V2W4C3N3 in P3m1; MS-PBEl; density of states within about 0.4 eV of the Fermi energy: 0.287 states/eV per atom